| Crystal | Symmetry | Case | Method | Remark | Result |
|---|---|---|---|---|---|
| YRh4Si2 (yttrium rhodium silicide) | Pnma, #62 | (001) slab, 2 Rh termination above Y | r2SCAN meta-GGA | - | surface energy γ 1.83 J/m2 |
| beta-Ga2O3 | C2/m, #12 | nearest-neighbor F_O–S_O pair | PBE0 | the host may rearrange around F_O–S_O(+5); F_O–S_O(+5) may not be converged; S_O(+4) may not be converged; the host may rearrange around S_O(+4) | E_b for (F_O-S_O)^{•••••} formed from F_O^{•} + S_O^{••••} (positive means attraction) -0.98 eV |
| SrCaCrF7 (strontium calcium chromium fluoride) | Pnma, #62 | (001) slab, Ca termination above 2 F | r²SCAN+U | - | energy of occupied surface states above the valence band maximum 0.17 eV; energy of the lowest unoccupied surface state below the CBM 0.16 eV; direction-averaged surface stress (tensile positive) 0.4 N/m |
| TbAl2Si2 (terbium aluminum silicide) | P-3m1, #164 | (0001) slab, Al termination above Si | r2SCAN meta-GGA | - | surface energy γ 0.89 J/m2 |
| brownmillerite Ca2MnAlO5 | - | neutral point defect V_Al, Al-rich | r²SCAN+U | - | energy of formation 8.18 eV |
| SnVO2 (tin vanadium oxide) | R-3m, #166 | - | r2SCAN meta-GGA | - | formation energy -1.88 eV atom⁻¹ |
| NaAu(CN3S2)2·3H2O | P-1, #2 | (010) slab, N termination above N and NH, from the bulk band edges | r²SCAN+rVV10 | - | electron affinity (EA) 4.09 eV |
| YAG (Y3Al5O12) | Ia-3d, #230 | point defect Cr_Y | r²SCAN with HSE06 band edges | further charges may be stable | no. of unpaired electrons for defect charge +2 1; no. of unpaired electrons for defect charge +1 2; no. of unpaired electrons for defect charge 0 3; no. of unpaired electrons for defect charge -1 4 |
| Ba2Ag2CoO2Se2 | I4/mmm, #139 | (103) slab, half a layer of OSe2 termination above BaAg | r2SCAN meta-GGA | - | surface energy γ 0.67 J/m2 |
| Ni3Sn(PO4)4 | Pm, #6 | (001) slab, O termination above P, O, 2 O, Ni, Ni, 2 O, O, P, O, O, P, O, 2 O and Sn, from the bulk band edges | r2SCAN meta-GGA | The electron affinity lies outside the usual range, so it may be wrong | electron affinity (EA) 8.64 eV |
| diamond cubic Si | - | point defect V_Si | r²SCAN with HSE06 band edges | In silicon so small a cell misses the pairing of the vacancy's bonds, so +1 comes out stable, which it isn't, and in r2SCAN the levels were 0.4 eV off | (0/+) charge transition level above the VBM 0.50 eV; (0/+) charge transition level below the CBM 0.64 eV; (−/0) charge transition level above the VBM 0.76 eV; (−/0) charge transition level below the CBM 0.39 eV |
| K2NiF4-type Ba2ZrS4 | - | point defect Al_Zr | HSE06 hybrid DFT | further charges may be stable; The perfect crystal gains by a distortion that a defect or a carrier set off in another calculation, so it is probably unstable at 0 K, and these numbers are for the undistorted form | (0/2+) charge transition level above the VBM 0.11 eV; (0/2+) charge transition level below the CBM 1.25 eV; (−/0) charge transition level above the VBM 0.38 eV; (−/0) charge transition level below the CBM 0.98 eV |
| ordered Zr0.5Ti0.5Te2 | P2/m, #10 | (001) slab, 2 Te termination above ZrTi | r²SCAN+rVV10 | - | Te surface-atom displacement along the outward normal, referenced to the slab center 0.02 Å |
| TiTaO4 | I41md | (100) surface, ending in O over TiTaO2, from the bulk band edges | r²SCAN+U | - | valence band maximum below the vacuum level 5.38 eV |
| Sb2F7 | P21/m, #11 | (011) slab, 2 F termination above F, from the bulk band edges | HSE06 hybrid DFT | - | valence band maximum below the vacuum level 9.18 eV |
| CaCu4Al8 intermetallic | I4/mmm, #139 | (101) slab, half a layer of Al termination above CaCu2Al2 | r2SCAN meta-GGA | - | work function φ 3.92 eV |
| CaWO4 (calcium tungsten oxide) | I41/a, #88 | (001) slab, 2 O termination above CaW, from the bulk band edges | r2SCAN meta-GGA | - | electron affinity (EA) 3.32 eV |
| TmFe2Si2 (thulium iron silicide) | I4/mmm, #139 | (101) slab, Tm termination above Fe and, on the other side, Fe termination above Si | r2SCAN meta-GGA | - | average surface formation energy 2.04 J/m2; mean direction-averaged surface stress (tensile positive) -0.2 N/m |
| SrAu2O4 | I41/a | Sr on Au's site | HSE06 hybrid DFT | further charges may be stable | (−/0) charge transition level above the VBM 0.84 eV; (−/0) charge transition level below the CBM 2.42 eV |
| In2TeS2 | I41md, #109 | neutral point defect V_S, S-rich | r²SCAN+rVV10 | - | formation energy before geometry optimization 2.93 eV; ΔM_tot 0.0 Bohr magnetons |
| ordered In0.75Al0.25P | P-43m, #215 | point defect Mg_In | r²SCAN with HSE06 band edges | - | (−/0) charge transition level above the VBM 0.08 eV; (−/0) charge transition level below the CBM 1.92 eV |
| bixbyite In2O3 | Ia-3 | Zr on In's site next to a vacancy of In | PBE0 | - | E_b for (Zr_In-V_In)′′ formed from Zr_In^{•} + V_In′′′ (positive means attraction) 1.54 eV |
| rutile GeO2 | P42/mnm | vacancy of O next to interstitial H | r2SCAN meta-GGA | - | metastable (2+/3+) charge transition level above the VBM 1.44 eV |
| 4H-SiC | - | nearest-neighbor Mg_Si–Sc_Si pair | HSE06 hybrid DFT | shallow levels aren't counted | most positive stable net charge 1 e; lowest stable q -3 e |